Simulation summary

Crystal & Symmetry & Case & Theory & Remark & Result \\
\hline
Y2Se3 & Fddd & N on Se's site, site 32h at 0.12 0.37 0.21, in the growth that favours it most & r2SCAN+rVV10 with HSE06 band edges & further charges may be stable & formation energy with Fermi level in mid gap 1.55 eV \\
Ca$_{13}$Al$_{14}$ intermetallic & C2/m & (001) facet, Al-terminated, with CaAl$_{2}$ beneath & r2SCAN & - & work function 3.33 eV \\
thulium rhenium oxide (Tm$_{6}$ReO$_{12}$) & R$\bar{3}$ & (14$\bar{5}$0) facet, terminated by 2 O, with Tm$_{6}$ReO$_{8}$ beneath, from the bulk band edges & r2SCAN & 4f levels left out & electron affinity 3.52 eV \\
cesium mercury bromide (Cs$_{3}$HgBr$_{5}$) & Pnma & (011) facet, Br-terminated, with Br and Cs beneath & r2SCAN+rVV10 & - & surface energy 0.24 J/m2 \\
orthorhombic Ag$_{2}$SO$_{4}$ & Fddd & N$_\text{O}$, in the growth regime where the defect forms most readily & r2SCAN with HSE06 band edges & - & formation energy with Fermi level at valence band top (charge 0) 3.57 eV; formation energy with Fermi level at valence band top (charge -1) 5.03 eV \\
zinc bromide (ZnBr$_{2}$) & I4$_{1}$/acd & Se$_\text{Br}$, 32g site at (0.01, -0.0, 0.88), under growth conditions most favorable to the defect & r2SCAN+rVV10 with HSE06 band edges & - & formation energy with Fermi level in mid gap 1.45 eV \\
KAsF6 & R-3 & (11-20) surface, ending in F over F and F, from the bulk band edges & r2SCAN & - & ionization potential 10.20 eV \\
KCr(SO$_{4}$)$_{2}$ & P$\bar{3}$ & neutral V$_\text{S}$, μ_S at the S-rich limit & r2SCAN+U & - & unrelaxed formation energy 13.25 eV; change of net moment -2 μB \\
calcium vanadium oxide (Ca$_{2}$V$_{2}$O$_{7}$) & C2/m & Dy$_\text{Ca}$ & r2SCAN with HSE06 band edges & further charges may be stable; 4f levels left out & transition level above valence band (+1/0) 3.72 eV; transition level below conduction band (+1/0) 1.05 eV \\
ZnTe & - & Zr migration by the interstitial mechanism, zinc-blende, charge +1, unpaired electrons: 3 & HSE06 & The search reached its limit of time before it had tried every likely hop, so a lower path is likelier than usual; If the spin changes on the way, to 1 unpaired electrons, the barrier in r2SCAN could be as low as 1.38 eV; this method missed its lab check & migration barrier (in all three dimensions) 2.14 eV \\
calcium bismuth fluoride (Ca$_{5}$Bi$_{3}$F) & I4/mcm & V$_\text{Bi}$, Wyckoff site 8h, x = 0.34, y = 0.84, z = 0, growth conditions giving the lowest defect formation energy & r2SCAN+rVV10 with HSE06 band edges & further charges may be stable & formation energy with Fermi level in mid gap 0.97 eV \\
bismuth gallium telluride (BiGaTe) & Cm & - & r2SCAN+rVV10 & - & exfoliation energy 34.6 meV/Å²; exfoliation energy 157 meV/atom; layer step in vacuum level 1.46 eV; layer thickness between outermost nuclei 5.63 Å \\
magnesium mercury selenide (Mg$_{3}$HgSe$_{4}$) & P$\bar{4}$3m & (210) facet, terminated by half a layer of Mg, with Se, Mg (out of MgHg) and Se beneath, from the bulk band edges & r2SCAN+rVV10 & - & ionization potential 6.70 eV \\
yttrium silver tungsten oxide (YAgW$_{2}$O$_{8}$) & C2/m & (11$\bar{1}$) facet, Ag-terminated, with half a layer of O, half a layer of O and O beneath & r2SCAN & - & surface energy 0.77 J/m2 \\
(100)-oriented cotunnite-type SrH$_{2}$ surface & - & H-terminated, with H and Sr beneath, from the bulk band edges & r2SCAN & - & electron affinity 1.79 eV \\
rutile SnO$_{2}$ & - & Zn$_\text{Sn}$-H$_\text{i}$ associate & HSE06 & the host may rearrange around Zn_Sn–H_i(+1) & net spin moment (charge +1) 0 μB \\
beta-Mg$_{2}$P$_{2}$O$_{7}$ & - & V$_\text{O}$, Wyckoff position 2c at (0, 0, 0.5) & DD-RSH-CAM & further charges may be stable & transition level above valence band (+2/0) 4.87 eV; transition level below conduction band (+2/0) 5.25 eV \\
Pd$_{3}$P$_{2}$S$_{8}$ & P$\bar{3}$m1 & H$_\text{i}$ & r2SCAN+rVV10 with HSE06 band edges & further charges may be stable & zero phonon line (hole capture at charge -1) 1.71 eV; relaxation energy (hole capture at charge -1) 0.63 eV; mean phonon energy (hole capture at charge -1) 28 meV; lower bound on the Huang Rhys factor (hole capture at charge -1) 22.6; classical barrier to nonradiative capture (hole capture at charge -1) 0.47 eV; emission peak if radiative (hole capture at charge -1) 1.09 eV \\
palmierite-type Ba3Nb2O8 & R-3m & (0001) surface, ending in Ba over 3 O, from the bulk band edges & HSE06 & - & ionization potential 5.45 eV \\
parawollastonite (CaSiO3) & P21/c & O vacancy, site 4e at 0.24 0.63 0.01, in the growth that favours it most & r2SCAN with HSE06 band edges & - & formation energy with Fermi level in mid gap 1.12 eV \\
(Mg$_{0.881}$Mn$_{0.119}$)$_{2}$Si & Fm$\bar{3}$m & random substitutional alloy & r2SCAN & - & mixing energy 21.0 meV/atom; interaction parameter 0.300 eV per shared site; density 2.24 g/cm³; volume above Vegard's law 0.5 % \\
alpha-Ga$_{2}$O$_{3}$ & - & C$_\text{O}$ & r2SCAN with HSE06 band edges & - & emission width at 300 K (hole capture at charge +2) 0.74 eV \\
monoclinic GaAlO$_{3}$ & C2/m & Al$_\text{i}$, in the growth regime where the defect forms most readily & r2SCAN with HSE06 band edges & further charges may be stable & formation energy with Fermi level at valence band top (charge +3) -5.02 eV; formation energy with Fermi level at valence band top (charge +2) -1.13 eV; formation energy with Fermi level at valence band top (charge +1) 2.51 eV \\
In$_{2}$TeSe$_{4}$ & I4/m & Sb$_\text{Te}$, in the growth regime where the defect forms most readily & r2SCAN+rVV10 with HSE06 band edges & - & formation energy with Fermi level at valence band top (charge +1) -0.06 eV; formation energy with Fermi level at valence band top (charge 0) 1.00 eV; formation energy with Fermi level at valence band top (charge -1) 2.71 eV \\
NiAs-type PtSn & P63/mmc & (0001) surface, ending in half a plane of Sn over Pt & r2SCAN & - & outer atoms move out from slab middle (Sn) -0.15 Å \\
chalcopyrite GaAlP$_{2}$ & - & P$_\text{Al}$, in the growth regime where the defect forms most readily & r2SCAN with HSE06 band edges & - & formation energy with Fermi level in mid gap 1.66 eV \\
Ag$_{2}$Ga$_{2}$TeS$_{3}$ & C2 & V$_\text{Te}$ & r2SCAN with HSE06 band edges & - & transition level above valence band (+2/0) 0.76 eV; transition level below conduction band (+2/0) 1.15 eV; transition level above valence band (0/-1) 1.23 eV; transition level below conduction band (0/-1) 0.68 eV; transition level above valence band (-1/-2) 1.66 eV; transition level below conduction band (-1/-2) 0.26 eV \\
tin sulfide (SnS$_{2}$) & Fd$\bar{3}$m & Ga$_\text{Sn}$, in the growth regime where the defect forms most readily & r2SCAN with HSE06 band edges & - & formation energy with Fermi level in mid gap 1.17 eV \\
MnSbSe$_{4}$ & C2/m & - & r2SCAN+rVV10 & - & layer thickness between outermost nuclei 3.08 Å; layer spacing in the crystal 5.95 Å; shortest contact between layers 3.64 Å \\
Sc$_{2}$(CN$_{2}$)$_{3}$ & R$\bar{3}$c & Sc$_\text{i}$ & r2SCAN with HSE06 band edges & further charges may be stable & unpaired electrons (charge +3) 0.00; unpaired electrons (charge +2) 1; unpaired electrons (charge +1) 0.00; unpaired electrons (charge -1) 0.00; unpaired electrons (charge -3) 0.00 \\
copper zinc aluminum selenide (CuZn$_{2}$AlSe$_{4}$) & I$\bar{4}$2m & (101) facet, terminated by half a layer of Cu, with Se beneath & r2SCAN & - & outer atoms move out from slab middle (Cu) -0.99 Å \\
CdAl4O7 & C2/c & (111) surface, ending in Cd over Al & r2SCAN & - & outer atoms move out from slab middle (Cd) -0.09 Å \\